1. Mn2PI in Cm: DFT (PBE) density 5.144 g/cm3, average nearest-neighbor distance ⟨dNN⟩ 2.456 angstrom, lattice parameter a 6.838 angstrom, lattice constant b 3.797 angstrom, unit cell dimension c 6.666 angstrom, mean distance d_avg of the 3 nearest atoms from the I site 2.844 angstrom
2. B2NAs in C2/m: rev-vdW-DF2 density 4.186 g/cm3, average nearest-neighbor distance ⟨dNN⟩ 1.635 angstrom, lattice parameter a 12.98 angstrom, lattice constant b 2.630 angstrom, unit cell dimension c 5.364 angstrom, conventional unit cell angle β 106.8 degrees